{"formula": "Cu2HgIn2Se3S2", "sg": "Cm, #8", "xc": "PET-OMAD-S (machine-learned potential)", "bulk modulus B0 [GPa]": 61}
{"formula": "MnNb", "sg": "Pm-3m, #221", "xc": "DFT (LDA)", "bulk modulus B0 [GPa]": 256}
{"formula": "Sc4ZrTi3In4", "sg": "C2/m, #12", "xc": "DFT-PBEsol", "bulk modulus B0 [GPa]": 87}
{"formula": "LaRuRhAs2", "sg": "I-4m2, #119", "xc": "PET-MAD-S 1.6 (machine-learned potential)", "bulk modulus B0 [GPa]": 90}
{"formula": "Sr2Au", "sg": "I4/mcm, #140", "xc": "DFT-PBEsol", "bulk modulus B0 [GPa]": 29}
{"formula": "CoPt", "sg": "Pmma, #51", "xc": "PET-OMat-S (machine-learned potential)", "remark": "not the ground state", "bulk modulus B0 [GPa]": 174}
{"formula": "Sc2Si4O11", "sg": "P-1", "xc": "MACE-MPA-0+D3(BJ) (machine-learned potential)", "bulk modulus B0 [GPa]": 76}
{"formula": "SnSi5", "sg": "I-4m2", "xc": "WC", "bulk modulus B0 [GPa]": 81}
{"formula": "Mo6SnPt", "sg": "Pm-3, #200", "xc": "optB88-vdW", "bulk modulus B0 [GPa]": 236}
{"formula": "MgCd3HgS5", "sg": "R3m, #160", "xc": "DFT-PBEsol", "bulk modulus B0 [GPa]": 60}
{"formula": "K3NaTe2", "sg": "P-4m2, #115", "xc": "DFT-PBEsol", "bulk modulus B0 [GPa]": 15}
{"formula": "GaCoF6", "sg": "R-3, #148", "xc": "DFT-PBEsol", "bulk modulus B0 [GPa]": 35}